Simulation summary

Compound; Symmetry; Case; Functional; Remark; Lowest resonant phonon-scattering frequency (sharp or broad, from the scattering phase shifts) [THz]
monoclinic zirconium dioxide; -; Ni in an interstitial position (Ni(i)), charge state +2; PBEsol (partly with r2SCAN force constants) + T-matrix; "not checked against measurements; the defect's scattering is probably a little low; a charged defect's resonance can depend on the cell's size; the host's anharmonic force constants fit less well than usual"; 4.3
3C-silicon carbide; F-43m; Se atom occupying a C lattice site (Se(C)), +1 charge state with 1 unpaired e⁻; HSE06 (partly with r2SCAN force constants) + T-matrix; "not checked against measurements; the defect's scattering is probably a little low; a charged defect's resonance can depend on the cell's size; leaves out scattering by the defect's spin or reorientation"; 5.3
bixbyite indium(III) oxide; Ia-3; Cu atom occupying an In lattice site (Cu(In)), indium site of S6 point symmetry, defect with charge +2 e; HSE06 (partly with r2SCAN force constants) + T-matrix; "not checked against measurements; the defect's scattering is probably a little low; a charged defect's resonance can depend on the cell's size"; 4.7
wurtzite beryllia; -; Cl atom occupying an O lattice site (Cl(O)), charge state +1; HSE06 (partly with r2SCAN force constants) + T-matrix; "not checked against measurements; the defect's scattering is probably a little low; a charged defect's resonance can depend on the cell's size"; 7.9
wurtzite zinc(II) oxide; P6_3mc; Ag atom occupying a Zn lattice site (Ag(Zn)), charge state -1; PBEsol (partly with r2SCAN force constants) + T-matrix; "not checked against measurements; the defect's scattering is probably a little low; a charged defect's resonance can depend on the cell's size; rough, as an atom is too loosely held to be harmonic"; 0.93
zinc-blende GaAs; F-43m; Na on Ga's site, charge -2; PBEsol (partly with r2SCAN force constants) + T-matrix; "not checked against measurements; the defect's scattering is probably a little low; a charged defect's resonance can depend on the cell's size; rough, as an atom is too loosely held to be harmonic"; 1.1
zinc-blende BP; F-43m; interstitial Ta, charge +1; PBEsol (partly with r2SCAN force constants) + T-matrix; "not checked against measurements; from a small supercell, whose images affect the defect strongly"; 3.3
beta-Si3N4; P63/m; Na on Si's site, charge -3; PBEsol (partly with r2SCAN force constants) + T-matrix; "not checked against measurements; the defect's scattering is probably a little low; a charged defect's resonance can depend on the cell's size; this method makes the pure crystal's conductivity far too high"; 3.5
α-aluminum oxide; R-3c; Sb atom occupying an Al lattice site (Sb(Al)), charge-neutral; r2SCAN + T-matrix; not checked against measurements; 3.9
rock-salt magnesia; -; N in an interstitial position (N(i)), charge state -1; HSE06 (partly with r2SCAN force constants) + T-matrix; "not checked against measurements; the defect's scattering is probably a little low; a charged defect's resonance can depend on the cell's size"; 5.3
cubic diamond (carbon); -; substitutional In atom (In(C)), defect charge +1, spin magnetic moment 2 μ_B; PBEsol (partly with r2SCAN force constants) + T-matrix; "not checked against measurements; leaves out scattering by the defect's spin or reorientation; rough, as its spin state depends on the k-points"; 5.2
zinc-blende Ge0.5Si0.5; No. 216; substitutional Er impurity at the Ge site, ordered supercell, defect charge +1, Er displaced from the lattice site after relaxation; r2SCAN + T-matrix; "not checked against measurements; the real, disordered material conducts heat much less well; sensitive to a small gap between the defect's levels"; 1.3